[PET-MAD, harmonic, on a structure that the potential relaxed and DFT didn't] Sc2GaN3 in Imm2, no. 44: minimum optical mode frequency at Γ from a machine-learning force field (MLFF, imaginary modes negative) = 65 cm-1, maximum phonon frequency at Γ from a machine-learned interatomic potential (no NAC) = 754 cm-1, lowest cell-doubling zone-boundary phonon frequency (MLIP, imaginary modes shown as negative) = 39 cm-1, most negative phonon frequency (MLIP, 0 if no imaginary modes) = 0 cm-1, highest phonon frequency from a machine-learned interatomic potential = 756 cm-1, average phonon frequency from a machine-learning interatomic potential = 386 cm-1
[PET-MAD, harmonic, on a structure that the potential relaxed and DFT didn't] Bi4As2S3 in P-3m1: minimum optical mode frequency at Γ from a machine-learning force field (MLFF, imaginary modes negative) = 14 cm-1, maximum phonon frequency at Γ from a machine-learned interatomic potential (no NAC) = 245 cm-1, lowest cell-doubling zone-boundary phonon frequency (MLIP, imaginary modes shown as negative) = 10 cm-1, most negative phonon frequency (MLIP, 0 if no imaginary modes) = 0 cm-1, highest phonon frequency from a machine-learned interatomic potential = 245 cm-1, average phonon frequency from a machine-learning interatomic potential = 124 cm-1
[PET-MAD, harmonic, on a structure that the potential relaxed and DFT didn't] SrW5Ge3 in Pmm2, no. 25: minimum optical mode frequency at Γ from a machine-learning force field (MLFF, imaginary modes negative) = -42 cm-1, maximum phonon frequency at Γ from a machine-learned interatomic potential (no NAC) = 266 cm-1, lowest cell-doubling zone-boundary phonon frequency (MLIP, imaginary modes shown as negative) = -42 cm-1, most negative phonon frequency (MLIP, 0 if no imaginary modes) = -42 cm-1, highest phonon frequency from a machine-learned interatomic potential = 277 cm-1
[a learned potential, harmonic, on a structure that the potential relaxed and DFT didn't] W3Se5S5 in P1, no. 1: minimum optical mode frequency at Γ from a machine-learning force field (MLFF, imaginary modes negative) = 6 cm-1, maximum phonon frequency at Γ from a machine-learned interatomic potential (no NAC) = 438 cm-1, lowest cell-doubling zone-boundary phonon frequency (MLIP, imaginary modes shown as negative) = 4 cm-1, most negative phonon frequency (MLIP, 0 if no imaginary modes) = 0 cm-1, highest phonon frequency from a machine-learned interatomic potential = 438 cm-1, average phonon frequency from a machine-learning interatomic potential = 230 cm-1